{"formula": "InMe3 adsorbed on GaN(10-10), with one OH on each top Ga and one H on each top N", "case": "coverage 1.01 per nm², reacted: split into InC2H7O (with OH from the surface, on O) and CH3 (on Ga), 1 In-C bond opened", "xc": "ωB97M-V//r²SCAN+rVV10", "remark": "not checked against measurements; other products may be lower", "reactive adsorption energy from the gas (negative if exothermic) [eV]": -1.36}